Simulation summary

At the hybrid DFT (HSE06) level, Ca2Au2AsP in C2/m, #12 (remark: doubtful: it includes the strain energy of another functional's geometry) shows a mixing energy relative to CaAuAs and CaAuP in the P63mc structure of 0.772 meV atom⁻¹.

At the hybrid DFT (HSE06) level, Ca4Au4AsP3 in Imm2 (remark: doubtful: it includes the strain energy of another functional's geometry) shows a mixing energy relative to CaAuAs and CaAuP in the P63mc structure of 2.632 meV atom⁻¹.